DFT results

r2SCAN gives a neutral vanadium-on-Zn antisite defect in VMn2Zn (space group P4/mmm) (32-atom supercell) (remark: doubtful: the result may have an error that comes from the set-up or the analysis) a mean outward shift of the defect site's first shell of neighbours of -0.012 Å.

r2SCAN gives a neutral Sn vacancy in CdZn3Sn2O8 (space group R-3m) (28-atom cell) a mean outward shift of the defect site's first shell of neighbours of 0.246 Å and a largest shift of a host atom of 0.320 Å.

r2SCAN gives an In_As^0 center (next to 4 In) in In3Al2P3As2 (space group Imm2) (30-atom supercell) a mean outward shift of the defect site's first shell of neighbours of 0.119 Å and a largest shift of a host atom of 0.192 Å.

r²SCAN+D3(BJ) predicts that a V_F^0 center (site 1 of 6) in BaRh2F12 (space group P-1) (30-atom supercell) has a mean outward shift of the defect site's first shell of neighbours of 0.048 Å and a largest shift of a host atom of 0.321 Å.